Calculated properties

1. Sc₂CO in R3̄m, no. 166: DFT (r2SCAN) a-axis lattice constant 3.243 Å, unit-cell parameter c 15.88 Å